Calculated properties

Boltzmann equation in r2SCAN run on hexagonal BaNaP (P-62m) finished: share of the lattice thermal conductivity that is tunnelling between modes in r2SCAN at 300 K = 7.00 %, ratio of the best direction's lattice thermal conductivity to the worst's at 300 K by the Boltzmann equation in r2SCAN = 1.38, lattice thermal conductivity in its worst direction at 300 K by the Boltzmann equation in r2SCAN = 1.81 W/(m K), mean width of the phonons, as a share of their frequency, in r2SCAN at 300 K = 2.5 %, mean lattice thermal conductivity at 300 K by the Boltzmann equation in r2SCAN = 2.04 W/(m K)